Calculated properties

formula, system, theory, remark, result
pristine TiN(100), "reaction [C4H9S]* + MoO2Br2 → Br* + [C4H9S]MoO2Br at a full inhibitor layer of butanethiol (bound by BuSH → C4H9S* + ½ H2; 5.6 per nm²), 1.78 nm² cell, gas at 10 Pa", transition-state theory on optB88-vdW//r²SCAN+rVV10, "not checked against measurements; from a constrained structure, not a true saddle; other bonds change too; the reference layer relaxed to a lower form; the top may be a constrained point on the way into the layer; with estimated vibrations", "base-10 logarithm of the per-site net rate in s⁻¹ at 250 °C, assuming no competing reactions -16.6; base-10 logarithm of the per-site net rate in s⁻¹ at 400 °C, assuming no competing reactions -13.3; base-10 logarithm of the per-site net rate in s⁻¹ at 550 °C, assuming no competing reactions -11.2"
bare W(110) compared with GaN(0001) terminated on its top Ga atoms by OH (three sites in four) and H₂O (one site in four), "initial uptake of tetrakis(dimethylamido)hafnium with no inhibitor, precursor at 10 Pa", transition-state theory on r²SCAN+rVV10 (no better than guessing on published processes), "this method missed its lab check on sticking probabilities; first steps on ideal surfaces, not a film's selectivity; the slab has a lower form; this approach missed its lab check on selectivity; uptake on GaN may be too low; uptake on W(110) may be too high", base-10 logarithm of the uptake rate on W(110) relative to GaN at 150 °C 0.9; base-10 logarithm of the uptake rate on W(110) relative to GaN at 250 °C 2.6; base-10 logarithm of the uptake rate on W(110) relative to GaN at 350 °C 3.8
"pristine cubic TaN(100), distorted", "reaction MoCl5 → MoCl4* + Cl* at a full inhibitor layer of butylphosphonic acid (bound by BuPO3H2 → PC4H10O3* + ½ H2; 5.2 per nm²), less one molecule per cell,, 1.54 nm² cell, gas at 10 Pa", transition-state theory on r²SCAN+rVV10, "not checked against measurements; each molecule is taken to wait as the bound ion; from a constrained structure, not a true saddle; the adsorbed precursor is ionized, so this holds only at about one per cell; the ideal slab's distortion is peculiar to this cell; the product can fall back, so it assumes a further step that takes 1 s; the reference layer relaxed to a lower form; the top may be a constrained point on the way into the layer; with estimated vibrations", "base-10 logarithm of the per-site net rate in s⁻¹ at 250 °C, assuming no competing reactions 1.4; base-10 logarithm of the per-site net rate in s⁻¹ at 400 °C, assuming no competing reactions 0.5; base-10 logarithm of the per-site net rate in s⁻¹ at 550 °C, assuming no competing reactions -0.1"
clean Ir(111) surface, "tetrakis(dimethylamido)hafnium adsorbed on a full inhibitor layer of aniline (bound by aniline → aniline*; 1.3 per nm²), 1.59 nm² cell, gas at 10 Pa", transition-state theory on rev-vdW-DF2//r²SCAN+rVV10, not checked against measurements; with estimated vibrations, "log10 of the fractional coverage of physisorbed or chemisorbed intact molecules in equilibrium with the gas at 250 °C, not counting reactions -5.7"